According to DFT (PBE), a substitutional Ta impurity at the W site (TaW) in δ-WN in #187 (1 out of 18) has a substitutional energy of -2.16 eV. According to PBE+D3(BJ), a neutral Sn vacancy (next to 6 Se) in SnSSe in P3m1 (24-atom cell) has an average outward breathing displacement of the defect's nearest neighbours of -0.217 Å and a greatest distance moved by any host atom of 1.265 Å. At the PW91 level, the (110) surface of TiCrH in Amm2 (8.7 Å film) (remark: doubtful) shows a density of states within about 0.2 eV of the Fermi energy of 0.855 states/eV per atom. According to DFT (r2SCAN), InCd₃(101̄0) in #166 (d_slab = 4.8 Å) (remark: doubtful: it includes the strain energy of another functional's geometry) has a surface energy σ of 0.51 J/m².